Computed values

compound; symmetry; theory; result
Ac2CdMnO6; C2/m; HSE06 hybrid DFT; maximum absolute local magnetic moment on Mn (atomic-sphere integration) 2.66 μB
Sr2SnS4; Pnma; r²SCAN+rVV10; K0 38 GPa
chalcopyrite AgGaTe2; -; r²SCAN+rVV10 shifted to the HSE06 gap; "calculated onset–gap separation (E_onset − E_gap) 0.16 eV; lowest photon energy with direct absorption coefficient α_dir ≥ 10 μm⁻¹ 2.21 eV; direct absorption coefficient at 589 nm 7.6 per μm; photovoltaic efficiency limit of a 0.5 μm film from direct optical transitions 29.1 %"
C19H18O3; Cc; r²SCAN+rVV10; mean atomic volume 8.9 Å³/atom